We ran DFT (PBE) on monoclinic ordered Zr0.25Hf0.75O2 [Pm] (using the ZrTi3O8 cell parameters) and found that its electron effective mass m* is 0.61 m₀.
When tetragonal CaZn3O4 [I-42m] is calculated with DFT (r2SCAN), the electron effective mass m* is 0.28 m₀.